ordered Hf0.5Zr0.5O2 (P21/m, #11) / GGA-PBEsol (remark: doubtful: it includes the strain energy of another functional's geometry) / formation energy: -3.58 eV per atom
NbWSSe3 (P3m1, #156) / optB88-vdW / formation energy: -0.80 eV per atom
2-manganese tetraphosphide / GGA-PBE / formation energy: -0.40 eV per atom
InAl5As6 (P-3m1, #164) / r²SCAN / formation energy: -0.27 eV per atom
PdNiGeSi (Pmc21, #26) / PET-OMat-S (machine-learned potential) / formation energy: -0.40 eV per atom
3R-MoS2 (R3m) / LDA (remark: doubtful: it includes the strain energy of another functional's geometry) / formation energy: -1.11 eV per atom; vs observed: MoS2 (molybdenite, C7, P63/mmc): formation enthalpy -276.1 kJ/mol (298.15 K)
Cd3ZnTeSe3 (R3m) / GGA-PBE / formation energy: -0.57 eV per atom
NbSe2 (P63/mmc), sheet, 1 layer / PET-OMat-S (machine-learned potential) (remark: doubtful: it includes the strain energy of another functional's geometry) / formation energy: -0.84 eV per atom
Lu2Sc3N5 (Immm) / PET-OMAD-S+D3(BJ) (machine-learned potential) / formation energy: -2.02 eV per atom
SrCaGe (Pnma, #62) / PBEsol+D3(BJ) (remark: doubtful: it includes the strain energy of another functional's geometry) / formation energy: -0.76 eV per atom
ScInAl2Zn2O8 (Pm, #6) / SevenNet-l3i5 (machine-learned potential) / formation energy: -2.38 eV per atom
TiMnGa2 (Pmmm, #47) / GGA-PBEsol / formation energy: -0.27 eV per atom
ZrSnSe4 (P2/m, #10), two-dimensional (2D) nanosheet, 1 layer / PET-OMat-S (machine-learned potential) (remark: doubtful: it includes the strain energy of another functional's geometry) / formation energy: -0.80 eV per atom
half-Heusler titanium cobalt antimonide (F-43m, #216) / WC (remark: doubtful: it includes the strain energy of another functional's geometry) / formation energy: -0.69 eV per atom
Au4BrCl3 (Imm2) / GGA-PBEsol / formation energy: -0.18 eV per atom
YPdGe (F-43m) / GGA-PBE / formation energy: -0.77 eV per atom